orthorhombic Sc₂PtCoGa₄ (Amm2, #38) by MACE-MPA-0 (machine-learned potential) → modulus of rigidity (Hill average) 49.12 GPa, E_Hill 128.7 GPa, Poisson's ratio from the Hill-averaged bulk and shear moduli 0.310, polycrystalline longitudinal sound velocity 4.748 km/s, shear sound speed (polycrystalline) 2.491 km/s, ΘD (elastic) 326.9 K
PuGe2 (P6/mmm) by MACE-MPA-0 (machine-learned potential) (remark: not the ground state) → modulus of rigidity (Hill average) 23.02 GPa, E_Hill 63.39 GPa, elastic constant C11 120.3 GPa, elastic constant C12 102.2 GPa, elastic constant C13 62.94 GPa, elastic constant C33 98.91 GPa
hexagonal TiCo₇ (P-6m2, #187) by EAM (force field) → modulus of rigidity (Hill average) 57.82 GPa, E_Hill 155.9 GPa, elastic constant C11 240.7 GPa, elastic constant C12 146.5 GPa, elastic constant C13 114.6 GPa, elastic constant C33 311.1 GPa
monoclinic Ag₂P₂S₇ (C2/m, #12) by MACE-MPA-0 (machine-learned potential) → modulus of rigidity (Hill average) 11.56 GPa, E_Hill 30.56 GPa, Poisson's ratio from the Hill-averaged bulk and shear moduli 0.322, polycrystalline longitudinal sound velocity 3.719 km/s, shear sound speed (polycrystalline) 1.908 km/s, ΘD (elastic) 221.0 K
tetragonal AgCuIn₂S₄ (I-42m, #121) by PET-MAD-S 1.6 (machine-learned potential) → modulus of rigidity (Hill average) 18.03 GPa, E_Hill 49.41 GPa, elastic constant C11 77.37 GPa, elastic constant C12 60.65 GPa, elastic constant C13 55.21 GPa, elastic constant C33 75.04 GPa
Pb2Al2O5 (Immm) by MACE-MPA-0 (machine-learned potential) → modulus of rigidity (Hill average) 8.83 GPa, E_Hill 24.40 GPa, Poisson's ratio from the Hill-averaged bulk and shear moduli 0.382, polycrystalline longitudinal sound velocity 3.133 km/s, shear sound speed (polycrystalline) 1.369 km/s, ΘD (elastic) 165.6 K
rhombohedral Ta₇Pd₆ (R-3m, #166) by EAM (force field) → modulus of rigidity (Hill average) 41.39 GPa, E_Hill 115.9 GPa, elastic constant C11 274.5 GPa, elastic constant C12 166.6 GPa, elastic constant C13 151.2 GPa, elastic constant C33 256.6 GPa
tetragonal Cs₂N₃I (P4/mbm, #127) by PBEsol → modulus of rigidity (Hill average) 8.43 GPa, E_Hill 21.30 GPa, elastic constant C11 27.02 GPa, elastic constant C12 10.43 GPa, elastic constant C13 9.09 GPa
tetragonal ZrFeNi₆ (P4/mmm, #123) by MACE-MPA-0 (machine-learned potential) → modulus of rigidity (Hill average) 84.60 GPa, E_Hill 221.2 GPa, elastic constant C11 310.2 GPa, elastic constant C12 120.9 GPa, elastic constant C13 151.5 GPa, elastic constant C33 257.8 GPa
CuTiN2 (Pnma) by PET-OMat-S (machine-learned potential) → modulus of rigidity (Hill average) 55.52 GPa, E_Hill 149.3 GPa, Poisson's ratio from the Hill-averaged bulk and shear moduli 0.344, polycrystalline longitudinal sound velocity 6.682 km/s, shear sound speed (polycrystalline) 3.257 km/s, ΘD (elastic) 489.0 K
trigonal Hf₂Ni₁₂Si₇ (P-3, #147) by MACE-MPA-0 (machine-learned potential) → modulus of rigidity (Hill average) 63.93 GPa, E_Hill 169.5 GPa, elastic constant C11 255.2 GPa, elastic constant C12 120.0 GPa, elastic constant C13 135.2 GPa, elastic constant C33 183.2 GPa
perovskite SrNbNO₂ by PET-MAD-S 1.6 (machine-learned potential) → modulus of rigidity (Hill average) 109.0 GPa, E_Hill 268.9 GPa, ΔE (vs. Ima2 phase) 67.79 meV atom⁻¹, Poisson's ratio from the Hill-averaged bulk and shear moduli 0.234, polycrystalline longitudinal sound velocity 7.367 km/s, shear sound speed (polycrystalline) 4.342 km/s
hexagonal Zr₃O (P6₃22, #182) by SevenNet-0 (machine-learned potential) → modulus of rigidity (Hill average) 30.57 GPa, E_Hill 83.37 GPa, elastic constant C11 133.1 GPa, elastic constant C12 82.18 GPa, elastic constant C13 82.86 GPa, elastic constant C33 159.0 GPa
trigonal VCrGaC (P3m1, #156), ordered P3m1 structure with 33% unlike-atom pairs by MACE-MPA-0 (machine-learned potential) → modulus of rigidity (Hill average) 89.76 GPa, E_Hill 231.8 GPa, highest Γ-point phonon frequency of the simulation cell 575.6 cm-1, total energy with respect to the P63mc-ordered phase -3.389 meV atom⁻¹, Poisson's ratio from the Hill-averaged bulk and shear moduli 0.291, polycrystalline longitudinal sound velocity 6.816 km/s
rhombohedral MgFe₂TaO₆ (R3, #146) by CHGNet 0.3.0 (machine-learned potential) (remark: not the ground state) → modulus of rigidity (Hill average) 42.52 GPa, E_Hill 114.4 GPa, elastic constant C11 203.4 GPa, elastic constant C12 116.3 GPa, elastic constant C13 80.63 GPa, elastic constant C33 162.8 GPa
tetragonal Ag₆CdGe (P4/mmm, #123) by PET-OMat-S (machine-learned potential) → modulus of rigidity (Hill average) 14.75 GPa, E_Hill 41.67 GPa, elastic constant C11 85.17 GPa, elastic constant C12 78.01 GPa, elastic constant C13 75.49 GPa, elastic constant C33 91.46 GPa
monoclinic FeAlO₄ (P2₁/c, #14) by MACE-MPA-0 (machine-learned potential) (remark: not the ground state) → modulus of rigidity (Hill average) 69.44 GPa, E_Hill 177.9 GPa, Poisson's ratio from the Hill-averaged bulk and shear moduli 0.281, polycrystalline longitudinal sound velocity 7.377 km/s, shear sound speed (polycrystalline) 4.072 km/s, ΘD (elastic) 633.4 K
monoclinic CrFe₃N₄ (Pc, #7) by MACE-MPA-0 (machine-learned potential) → modulus of rigidity (Hill average) 28.28 GPa, E_Hill 77.22 GPa, Poisson's ratio from the Hill-averaged bulk and shear moduli 0.365, polycrystalline longitudinal sound velocity 4.700 km/s, shear sound speed (polycrystalline) 2.166 km/s, ΘD (elastic) 343.2 K
orthorhombic Nb₂PtNi₃ (Pmm2, #25) by PET-OMat-S (machine-learned potential) → modulus of rigidity (Hill average) 79.47 GPa, E_Hill 211.1 GPa, Poisson's ratio from the Hill-averaged bulk and shear moduli 0.328, polycrystalline longitudinal sound velocity 5.306 km/s, shear sound speed (polycrystalline) 2.683 km/s, ΘD (elastic) 371.9 K
tetragonal TaWCo₆ (I4mm, #107) by EAM (force field) → modulus of rigidity (Hill average) 49.49 GPa, E_Hill 137.7 GPa, elastic constant C11 223.3 GPa, elastic constant C12 209.3 GPa, elastic constant C13 196.8 GPa, elastic constant C33 241.7 GPa
triclinic Au₂Mo₂O₇ (P-1, #2), keeping the Ag₂Mo₂O₇ lattice by PBEsol → modulus of rigidity (Hill average) 16.31 GPa, E_Hill 44.27 GPa, Poisson's ratio from the Hill-averaged bulk and shear moduli 0.357, polycrystalline longitudinal sound velocity 3.052 km/s, shear sound speed (polycrystalline) 1.439 km/s, ΘD (elastic) 203.1 K
trigonal HfAlNbN₃ (P3m1, #156) by PET-OMat-S (machine-learned potential) → modulus of rigidity (Hill average) 130.6 GPa, E_Hill 333.6 GPa, elastic constant C11 399.0 GPa, elastic constant C12 173.2 GPa, elastic constant C13 166.6 GPa, elastic constant C33 432.6 GPa
tetragonal Ta₅W₄Co (P4/mmm, #123) by PET-OMat-S (machine-learned potential) → modulus of rigidity (Hill average) 67.20 GPa, E_Hill 183.7 GPa, elastic constant C11 330.2 GPa, elastic constant C12 185.2 GPa, elastic constant C13 170.8 GPa, elastic constant C33 346.9 GPa
NaIn3P2Te2 (P-4m2), on the lattice of AgIn3P2Te2 by SevenNet-l3i5 (machine-learned potential) → modulus of rigidity (Hill average) 7.24 GPa, E_Hill 20.63 GPa, elastic constant C11 71.09 GPa, elastic constant C12 28.60 GPa, elastic constant C13 36.71 GPa, elastic constant C33 63.40 GPa
tetragonal Mg₂Pt₉Au (P4/mmm, #123) by PET-OMat-S (machine-learned potential) → modulus of rigidity (Hill average) 59.95 GPa, E_Hill 162.6 GPa, elastic constant C11 239.3 GPa, elastic constant C12 170.9 GPa, elastic constant C13 158.9 GPa, elastic constant C33 242.4 GPa
tetragonal Zr₅Ir₄Co (P4/mmm, #123) by SevenNet-l3i5 (machine-learned potential) → modulus of rigidity (Hill average) 20.85 GPa, E_Hill 60.24 GPa, elastic constant C11 183.7 GPa, elastic constant C12 169.2 GPa, elastic constant C13 181.9 GPa, elastic constant C33 245.8 GPa
triclinic CuGe₂O₅ (P-1, #2) by MACE-MPA-0+D3(BJ) (machine-learned potential) → modulus of rigidity (Hill average) 69.44 GPa, E_Hill 179.2 GPa, Poisson's ratio from the Hill-averaged bulk and shear moduli 0.291, polycrystalline longitudinal sound velocity 6.451 km/s, shear sound speed (polycrystalline) 3.504 km/s, ΘD (elastic) 529.8 K
orthorhombic La₂NiAuGe₄ (Amm2, #38) by SevenNet-0 (machine-learned potential) → modulus of rigidity (Hill average) 20.52 GPa, E_Hill 57.13 GPa, Poisson's ratio from the Hill-averaged bulk and shear moduli 0.392, polycrystalline longitudinal sound velocity 3.772 km/s, shear sound speed (polycrystalline) 1.589 km/s, ΘD (elastic) 193.8 K
CoTeBr (P3m1), on the lattice of RhTeBr by rev-vdW-DF2 → modulus of rigidity (Hill average) 14.88 GPa, E_Hill 35.94 GPa, elastic constant C11 86.03 GPa, elastic constant C12 21.42 GPa, elastic constant C13 6.68 GPa
Mg3Zn3Se5Te (P3m1) by r2SCAN → modulus of rigidity (Hill average) 21.38 GPa, E_Hill 56.63 GPa, elastic constant C11 84.41 GPa, elastic constant C12 41.78 GPa, elastic constant C13 33.67 GPa
Cr5Rh (P4/mmm) by SevenNet-0 (machine-learned potential) → modulus of rigidity (Hill average) 53.17 GPa, E_Hill 147.7 GPa, elastic constant C11 291.5 GPa, elastic constant C12 172.1 GPa, elastic constant C13 185.7 GPa, elastic constant C33 340.7 GPa
cubic Ge₃P₄ (P-43m, #215) by LDA → modulus of rigidity (Hill average) 44.74 GPa, E_Hill 108.1 GPa, elastic constant C11 109.0 GPa, elastic constant C12 38.01 GPa, elastic constant C44 52.21 GPa, Poisson's ratio from the Hill-averaged bulk and shear moduli 0.208